(101)-oriented alpha-cristobalite SiO$_2$ with 4.9 Q3 Si-OH surface sites per nm², band of the bend of OH bonded to Hf (mixed with the torsion of OH bonded to Si; one mode per cell) at the reacting site after the step Hf-O-H* + ZrCl4 → Hf-O-ZrCl3* + HCl (earlier: HfCl4 binds at O-H and loses Cl as HCl, then H2O replaces the grafted group's Cl with OH, releasing HCl (three times)), 1.6 nm² cell by rev-vdW-DF2 (remark: not checked against measurements; the product may have lower forms) -> per-cell infrared absorption intensity for light polarized normal to the surface 6.3 km/mol